First-principles data

Q: What does GGA-PBEsol give for hexagonal NiCo$_{2}$Ir (P$\bar{6}$m2, hexagonal)?
A: The C$_{12}$ is 195.0 GPa, the C$_{13}$ is 140.7 GPa, the C$_{33}$ is 436.5 GPa, the C$_{44}$ is 106.6 GPa, the maximum local spin moment is 1.745 Bohr magnetons and the Poisson's ratio from the Hill-averaged bulk and shear moduli is 0.288.

Task: estimate the r²SCAN result for tetragonal NiCo$_{3}$ (I4/mmm, tetragonal).
Answer: C$_{12}$ 183.9 GPa, C$_{13}$ 181.6 GPa, C$_{33}$ 303.8 GPa, C$_{44}$ 159.7 GPa, maximum local spin moment 1.978 Bohr magnetons and Poisson's ratio from the Hill-averaged bulk and shear moduli 0.296